First-principles data

diffusive transport of C in a bulk bcc Nb matrix / DFT (PBEsol) (remark: the same calculation in r2SCAN missed its lab check) / E(substitutional C) − E(most stable C state there): 2.82 eV / energy difference between interstitial C and the most stable state of C there: 0.00 eV
diffusive transport of C in a bulk bcc W matrix / DFT (PBEsol) (remark: the same calculation in r2SCAN missed its lab check) / E(substitutional C) − E(most stable C state there): 1.27 eV / energy difference between interstitial C and the most stable state of C there: 0.00 eV
C diffusion along the coincidence interface of Rh(111) with Si-terminated 3C-SiC(111), matched at 4:3 surface cells, rotated by 30°, SiC strained by 0.7% and 0.7% / DFT (PBEsol) (remark: the same calculation in r2SCAN missed its lab check; an idealized interface) / E(substitutional C) − E(most stable C state there): 1.47 eV / energy difference between interstitial C and the most stable state of C there: 0.00 eV
C migration along the Σ5 (310)[001] symmetric tilt grain boundary in fcc Ag / DFT (r2SCAN) (remark: this method missed its lab check) / E(substitutional C) − E(most stable C state there): 0.81 eV / energy difference between interstitial C and the most stable state of C there: 0.00 eV